Calculations on the elementary step MoOF<sub>4</sub>* + H* → MoOF<sub>3</sub>* + HF* on Mo(110) with RPBE//rev-vdW-DF2 (remark: this method puts whole depositions too far uphill) yield a ΔE<sub>r</sub> (each adsorbed species calculated separately) of 0.67 eV.

Calculations on the reaction HI(g) → I(surface) + 1/2 H2(g) on initially clean Cu(100) after adsorption of 3.9 I atoms per nm² (simulation cell with a 1.01 nm² cross-section parallel to the surface) with RPBE//r2SCAN+rVV10 (remark: r2SCAN+rVV10 missed its lab check) yield a ΔE<sub>r</sub> averaged over coverage from 0 to this value of -1.38 eV.

Calculations on an N atom (in H3N2; bonded to 2 H and N, and to Ir of the surface) of the adsorbed product of the step N2H4 → NHNH2* + H* (N2H4 dissociates at a bond to H) on bare Ir(111) slab (adsorbed at an areal density of 0.98/nm²) with RPBE ΔSCF on r2SCAN+rVV10 geometries (remark: not checked against measurements; the product may have lower forms) yield a ΔBE(N 1s) vs. N bonded to 2 H and N in N<sub>2</sub>H<sub>4</sub>(g) after adding Φ of the adsorbate-free surface of 0.20 eV.

Calculations on amorphous indium gallium zinc oxide (In:Ga:Zn = 2:1:3 in atomic ratio) with interstitial hydrogen (structure 3, 162 atoms per cell, E<sub>F</sub> = E<sub>C</sub>, μ = ½E(H<sub>2</sub>)) with r²SCAN (remark: a learned potential made the glass; not checked against measurements) yield a defect formation energy at the lowest-energy site, q = +1 of -1.16 eV and a formation energy at the most stable site in charge state -1 (hydride only at charge -1) of 0.73 eV.